Calculated properties

formula & symmetry & system & functional & remark & binding energy E_b (positive values indicate an attractive interaction) [eV] \\
\hline
Cu & Fm-3m & C-N pair (interstitial C and interstitial N), 108-site supercell, 3.75 Å apart, sharing 1 host neighbour, C beside 6 Cu, N beside 6 Cu & PBEsol on rescaled r2SCAN geometries & not checked against measurements & 0.122 \\